DFT results

HSE06 with spin-orbit coupling where it matters run on BiGaGe7O18 (P-421m) finished: mean electron mass = 0.54 m_e
r2SCAN+rVV10 with HSE06 band edges run on rhombohedral perovskite LaCuO3(01-12) on a cubic SrTiO3(100) substrate, lattice match 3 (remark: this method failed a lab check: a barrier's change between two metals on one substrate) finished: electron barrier = 1.03 eV, hole barrier = 2.30 eV
r2SCAN+rVV10 with HSE06 band edges run on tetragonal SnO2(110)/orthorhombic AlGaN2(010) [wurtzite (10-10)] interface finished: valence offset (film less substrate) = -1.35 eV, conduction offset (film less substrate) = -2.88 eV
r2SCAN+rVV10 run on monoclinic Ga4GeO8(20-1)/rhombohedral CaPtF6(11-20) junction finished: work of separation = 1.25 J/m², shortest distance across = 2.09 Å, interface dipole = 1.53 eV
r2SCAN+rVV10 with HSE06 band edges run on Fd-3m Si(111) on P63/mmc Al5C3N(0001), fit 2 finished: valence offset (film less substrate) = 1.13 eV, conduction offset (film less substrate) = -0.0593 eV
r2SCAN+rVV10 run on monolayer WSi2N4 on Ag(111) finished: unrelaxed work of separation = 0.456 J/m², spacing = 3.07 Å, work function of the contact = 4.55 eV, change of vacuum level on adding the sheet = -1.10 eV
r²SCAN run on YMgIr (P-62m), (20-21) face finished: surface energy = 1.33 J/m2
r2SCAN+rVV10 run on monoclinic Li3TaO4(001)/cubic CuI(100) junction finished: work of separation = 0.541 J/m², shortest distance across = 1.91 Å, interface dipole = -1.03 eV
r2SCAN+rVV10 run on Fm-3m Li2S(110) on F-43m ZnSe(110) finished: work of separation = 1.11 J/m², shortest distance across = 2.38 Å, interface dipole = -1.29 eV
HSE run on BN (F-43m) finished: calculated band gap = 5.80 eV; vs experiment: band gap = 6.0 eV (cubic)
HSE06 with r2SCAN's spin-orbit shift run on MoSe2 on PdSe2 finished: calculated lower sheet's gap = 2.25 eV, calculated upper sheet's gap = 1.79 eV
r2SCAN+rVV10 with HSE06 band edges run on bct In(101) on a cubic CuI(110) substrate (remark: this method failed a lab check: a barrier's change between two metals on one substrate) finished: electron barrier = 2.02 eV, hole barrier = 0.537 eV
r2SCAN+rVV10 with HSE06 band edges run on rhombohedral AlF3(10-14)/ReO3-type ScF3(110) interface finished: valence offset (film less substrate) = -0.558 eV, conduction offset (film less substrate) = 1.40 eV
r2SCAN+rVV10 run on hexagonal TiB2(0001)/hexagonal AlN(10-10) junction, lattice match 3 finished: shortest distance across = 2.06 Å, interface dipole = 1.33 eV
HSE06 + SOC run on Hg0.375Zn0.0625Cd0.5625Te/CdTe interface, (001) orientation, at the in-plane lattice constant of CdTe finished: electron barrier from the first layer into the second = 0.442 eV, hole barrier from the first layer into the second = 0.206 eV, calculated first layer's gap = 0.619 eV, calculated second layer's gap = 1.27 eV
r2SCAN+rVV10 run on P4mm BaTiO3(100) on Fd-3m ZnGa2O4(100) finished: shortest distance across = 1.82 Å, interface dipole = 0.118 eV
r2SCAN+rVV10 with HSE06 band edges run on cubic Nb3Pt(100) on an orthorhombic AlGaN2(010) [wurtzite (10-10)] substrate (remark: this method failed a lab check: a barrier's change between two metals on one substrate) finished: electron barrier = 1.79 eV, hole barrier = 2.60 eV
r2SCAN+rVV10 with HSE06 band edges run on cubic KMgF3(100)/tetragonal Ba2ZnN2(001) interface finished: valence offset (film less substrate) = -6.26 eV, conduction offset (film less substrate) = 2.35 eV
r2SCAN+rVV10 run on La2O3(0001)–Pt(111) interface (remark: this method failed a lab check: a work of adhesion's change between two substrates) finished: contact angle = 110 degrees
r2SCAN with hybrid band edges run on BLaO3/GaN insulator-semiconductor interface (remark: a learned potential made the glass) finished: hole barrier = 1.21 eV
HSE06 + SOC run on GaAs0.6875Sb0.3125/AlAs interface, (001) orientation, at the in-plane lattice constant of AlAs0.75Sb0.25 finished: electron barrier from the first layer into the second = 0.150 eV, hole barrier from the first layer into the second = 0.821 eV, calculated first layer's gap = 0.821 eV, calculated second layer's gap = 1.79 eV
r2SCAN+rVV10 with HSE06 band edges run on Fm-3m LiCl(100) on Fm-3m NiO(100) finished: valence offset (film less substrate) = -1.96 eV, conduction offset (film less substrate) = 1.30 eV
r2SCAN+rVV10 with HSE06 band edges run on P63/mmc Ta4AlC3(0001) on P63mc AlN(11-20), fit 3 (remark: this method failed a lab check: a barrier's change between two metals on one substrate) finished: electron barrier = 2.24 eV, hole barrier = 3.41 eV
r2SCAN+rVV10 run on rutile-type RuO2(110)/cubic ZrRu(110) junction finished: work of separation = 4.51 J/m², shortest distance across = 1.91 Å, contact potential = 1.19 eV